Simulation summary

compound	case	theory	remark	result
bare Cu(111) surface	reaction HfCp(OMe)3 → Hf(C5H5)(OMe)2* + OMe* (HfCp(OMe)3 = (cyclopentadienyl)trimethoxohafnium) at a full inhibitor layer of acetylacetone (enol) (bound by Hacac → C5H7O2* + ½ H2; 2.7 per nm²), 1.48 nm² cell	r2SCAN+rVV10	not checked against measurements; an unconfirmed saddle; the inhibitors move aside, over an unknown barrier	transition-state energy (relative to the separated reactants) -0.21 eV; activation barrier (from the adsorbed state) 0.44 eV; shift of the transition-state energy by the inhibitor (inhibited less uninhibited surface, each at its best site) 0.54 eV
bare (100) face of TiN	reaction Mn(EtCp)2 → Mn(EtCp)* + EtCp* (Mn(EtCp)2 = bis(ethylcyclopentadienyl)manganese), 1.16 nm² cell	RPBE//r2SCAN+rVV10	r2SCAN+rVV10 missed its lab check on barriers; a higher saddle may lie on the way; a lower path may exist; a structure isn't fully relaxed; crowded by its periodic images; the gas's spin state is unsure	transition-state energy (relative to the separated reactants) 0.60 eV
a-SiO2 with a surface OH coverage of 4.1 per nm²	reaction O-H* + RuCpEt(CO)2 → O-RuEt(CO)2* + CpH (RuCpEt(CO)2 = dicarbonyl(cyclopentadienyl)(ethyl)ruthenium) at a full inhibitor layer of bis(dimethylamino)dimethylsilane (bound by SiMe2(NMe2)2 + H* → SiC4H12N* + C2H7N; 2.1 per nm²), 1.45 nm² cell	HSE06-D3(BJ)//r2SCAN+rVV10	not checked against measurements; an unconfirmed saddle; one patch of a glass that a learned potential made; the slab has a lower form	transition-state energy (relative to the separated reactants) 1.88 eV; activation barrier (from the adsorbed state) 2.68 eV; shift of the transition-state energy by the inhibitor (inhibited less uninhibited surface, each at its best site) 1.40 eV
NH2/NH-terminated amorphous Si3N4 (4.3 NH2/nm², 4.3 NH/nm²)	reaction [C6H5O]* + MoCl5 → Cl* + [C6H5O]MoCl4 at a full inhibitor layer of phenol (bound by phenol → C6H5O* + H*; 1.7 per nm²), less one molecule per cell,, 1.16 nm² cell	r2SCAN+rVV10	not checked against measurements; from a constrained structure, not a true saddle; its edge-sharing tetrahedra may be unusually reactive; one patch of a glass that a learned potential made; the slab has a lower form	transition-state energy (relative to the separated reactants) 0.90 eV
4H-SiC(0001) with 1 ML of H (one atop each surface Si)	reaction Si-H* + MoF6 → Si-MoF5* + HF, 0.98 nm² cell	r2SCAN+rVV10	this method missed its lab check on barriers; its electronic state is in doubt; on the hexagonally stacked one of this polytype's two terraces	transition-state energy (relative to the separated reactants) 2.20 eV
bare W(110) surface	reaction HfI4 → HfI3* + I* at a full inhibitor layer of butanethiol (bound by BuSH → C4H9S* + ½ H2; 6.1 per nm²), 1.48 nm² cell	r2SCAN+rVV10	not checked against measurements; from a constrained structure, not a true saddle; the inhibitors move aside, over an unknown barrier	transition-state energy (relative to the separated reactants) 3.54 eV; activation barrier (from the adsorbed state) 3.98 eV; shift of the transition-state energy by the inhibitor (inhibited less uninhibited surface, each at its best site) 8.74 eV
clean a-Al2O3 surface	reaction [C6H6N]* + Ru(tmm)(CO)3 → [C6H6N]Ru(tmm)(CO)2* + CO (Ru(tmm)(CO)3 = tricarbonyl(trimethylenemethane)ruthenium) at a full inhibitor layer of aniline (bound by aniline → C6H6N* + H*; 2.7 per nm²), less one molecule per cell,, 1.11 nm² cell	r2SCAN+rVV10	not checked against measurements; from a constrained structure, not a true saddle; one patch of a glass that a learned potential made	transition-state energy (relative to the separated reactants) 1.72 eV; activation barrier (from the adsorbed state) 2.70 eV
a-HfO2 with a surface OH coverage of 6.7 per nm²	reaction O-H* + ZnEt2 → O-ZnEt* + C2H6 (ZnEt2 = diethylzinc) at a full inhibitor layer of butanethiol (bound by BuSH + OH* → C4H9S* + H2O; 3.3 per nm²), 1.19 nm² cell	r2SCAN+rVV10	not checked against measurements; one patch of a glass that a learned potential made	transition-state energy (relative to the separated reactants) -0.28 eV; activation barrier (from the adsorbed state) 0.39 eV; shift of the transition-state energy by the inhibitor (inhibited less uninhibited surface, each at its best site) 0.18 eV; reaction energy (from the separated reactants to the adsorbed products) -1.76 eV; reaction energy (from the separated reactants to the separated products) -1.55 eV